Formula; Symmetry; Theory; Result
Co(OH)2; C2/m; r2SCAN+U+rVV10 shifted to the HSE06 gap; "refractive index n (λ → ∞) 1.75; electronic dielectric constant 3.07; refractive index n (λ = 589 nm) 1.77; static electronic birefringence 0.023; birefringence Δn at 589 nm 0.031; Abbe number 46"
Rb2NiNp3O12; R-3m, rhombohedral; r2SCAN shifted to the HSE06 gap; "refractive index n (λ → ∞) 2.07; electronic dielectric constant 4.29; refractive index n (λ = 589 nm) 2.16; static electronic birefringence 0.019; birefringence Δn at 589 nm 0.014; Abbe number 14"
SrCoOSe; P63mc, hexagonal; r2SCAN shifted to the HSE06 gap; "refractive index n (λ → ∞) 2.15; electronic dielectric constant 4.64; refractive index n (λ = 589 nm) 2.25; static electronic birefringence 0.157; birefringence Δn at 589 nm 0.206; Abbe number 14"
Cs2CeTb2Se6; C2/m, monoclinic; r2SCAN+rVV10 shifted to the HSE06 gap; "refractive index n (λ → ∞) 2.29; electronic dielectric constant 5.24; refractive index n (λ = 589 nm) 2.57; static electronic birefringence 0.210; birefringence Δn at 589 nm 0.425; absorption threshold for vertical transitions at α = 1 μm⁻¹ 2.34 eV"
CaLa2MoO6; P21/c, monoclinic; r2SCAN+U shifted to the HSE06 gap; "refractive index n (λ → ∞) 2.17; electronic dielectric constant 4.69; refractive index n (λ = 589 nm) 2.28; static electronic birefringence 0.036; birefringence Δn at 589 nm 0.090; absorption threshold for vertical transitions at α = 1 μm⁻¹ 2.10 eV"
GdBi3V4O16; C222, orthorhombic; r2SCAN shifted to the HSE06 gap; "refractive index n (λ → ∞) 2.23; electronic dielectric constant 4.97; refractive index n (λ = 589 nm) 2.32; static electronic birefringence 0.222; birefringence Δn at 589 nm 0.256; Abbe number 19"
FeInTeO6; P42nm, tetragonal; r2SCAN+U shifted to the HSE06 gap; "refractive index n (λ → ∞) 2.05; electronic dielectric constant 4.19; refractive index n (λ = 589 nm) 2.11; static electronic birefringence 0.089; birefringence Δn at 589 nm 0.089; Abbe number 21"
C18H13BrS; P-1, triclinic; r2SCAN+rVV10 shifted to the HSE06 gap; "refractive index n (λ → ∞) 1.92; electronic dielectric constant 3.68; refractive index n (λ = 589 nm) 2.00; static electronic birefringence 0.295; birefringence Δn at 589 nm 0.351; Abbe number 15"